Calculated properties

Formula	Symmetry	Theory	Softest optical mode frequency at q = 0 in GGA-PBEsol (negative if unstable) [1/cm]	PBEsol maximum zone-center phonon frequency without the nonanalytic term [1/cm]	min ω_ph(q) over cell-doubling q (PBEsol, < 0 if imaginary) [1/cm]	PBEsol frequency of the most unstable phonon mode (negative, or 0 if no mode is unstable) [1/cm]	Highest phonon frequency calculated with PBEsol [1/cm]	Mean vibrational frequency calculated with the PBEsol functional [1/cm]
orthorhombic MgNi₂H₅	Cmmm	PBEsol, harmonic	142	1871	83	0	1907	682